Computed values

At the DFT (r2SCAN) level, trigonal BeAlON (space group P-3m1) shows a shear modulus of elasticity of 190 GPa and an elastic modulus (E) of 452 GPa.
At the r2SCAN+U level, BeCl2 (space group I-42d) shows an incompressibility of 18 GPa.
According to DFT-PBE, cubic NaB6 (space group Pm-3m) has a shear modulus of elasticity of 83 GPa and an elastic modulus (E) of 206 GPa.
According to r2SCAN+U, tetragonal MnSnWO6 (space group P4_2nm) has a smaller of the donor d-orbital contribution to the VBM and the acceptor d-orbital contribution to the CBM of 49 %.
According to r2SCAN+rVV10, monoclinic K4Pb3Bi3Se10 (space group C2/m) has a formation energy from the elements of -0.83 eV per atom.
At the r2SCAN+U level, trigonal YMnOsO6 (space group P312) shows a total magnetic moment per atom of 0.00 μB/atom.
According to DFT-PBE, tetragonal LaMgOsSi2 (space group P4/nmm) has a mass per unit volume of 6.77 g/cm^3, a decomposition energy (negative if stable) of 74 meV per atom, a cohesive energy of the solid of 5.16 eV per atom and a total DOS at the Fermi energy of 0.61 per eV per atom.
According to DFT (r2SCAN), trigonal La7CoN2 (space group P-3m1) has an atomic volume of 28.6 Å³/atom.
At the DFT-PBE level, MgV2O6 (space group C2/m) shows an atomic volume of 13.8 Å³/atom.
At the DFT-PBE level, orthorhombic Rb2HfS3 (space group Cmc2_1) shows a formation energy from the elements of -1.42 eV per atom.
According to DFT (r2SCAN), inverse perovskite La3InN has a total magnetic moment per atom of 0.00 μB/atom.
At the r2SCAN+U level, Ba2MnRhO6 (space group C2/m) shows a calculated direct gap E_g^dir of 0.33 eV.
At the DFT-PBE level, SrLaRh (space group Pnma) shows an atomic volume of 30.1 Å³/atom.
According to r2SCAN+rVV10, rhombohedral Mg3TeO6 (space group R3) has an atomic volume of 10.5 Å³/atom.
At the PBEsol+DMFT at 600 K with a fixed double counting, paramagnetic level, Mn2BeB2 (space group Immm) (double counting: fixed, kelvin: 600) shows a DMFT gap in the paramagnetic phase of 0.0 eV, a m*/m_band (DMFT) of 2.5, a coefficient of the T-linear electronic heat capacity per formula unit in DMFT of 37.7 mJ/(mol K²), a largest long-lived local moment along one axis in paramagnetic DMFT of 1.0 μB and a largest single-axis instantaneous local moment from dynamical mean-field theory of 2.13 μB.
According to DFT-PBE, cubic ReO (space group Pm-3m) has a formation energy from the elements of -0.43 eV per atom.
At the r2SCAN+rVV10 level, tetragonal LiInBr2 (space group I4/mcm) shows a formation energy from the elements of -1.20 eV per atom.
At the DFT (r2SCAN) level, tetragonal CaIr4B4 (space group P4_2/n) shows a mass per unit volume of 12.37 g/cm^3, a decomposition energy (negative if stable) of -4 meV per atom, a cohesive energy of the solid of 6.70 eV per atom and a total DOS at the Fermi energy of 0.50 per eV per atom.
At the r2SCAN+rVV10 level, VNBr2 (space group C2/m) shows an atomic volume of 22.7 Å³/atom.
According to DFT (r2SCAN), R-phase BiFeO3 has a mass per unit volume of 8.34 g/cm^3 and a cohesive energy of the solid of 4.57 eV per atom. In the lab, it shows a density of 8.4 g/cm³.
According to DFT (r2SCAN), CaPtCd2 (space group Cmcm) has a shear modulus of elasticity of 22 GPa and an elastic modulus (E) of 61 GPa.
According to DFT (r2SCAN), tetragonal BiOBr (space group P4/nmm) has a formation energy from the elements of -1.24 eV per atom. Measurements on BiOBr (P4/nmm) find a formation enthalpy of -297 kJ/mol.
At the DFT-PBE level, rhombohedral Y3MnAu5 (space group R-3) shows a maximum atomic magnetic moment μ_max of 3.94 μB, a J_s of 0.00 T, a modulus of the electron spin polarization P(E_F) of 0.0 % and a ferromagnetic stabilization energy relative to the lowest competing magnetic order of -3 meV per magnetic atom.
According to r2SCAN+U, triclinic KMn6O12 (space group P-1) (remark: the magnetic order is undecided) has a maximum atomic magnetic moment μ_max of 3.33 μB, a J_s of 0.53 T and a ferromagnetic stabilization energy relative to the lowest competing magnetic order of 0.0 meV per magnetic atom.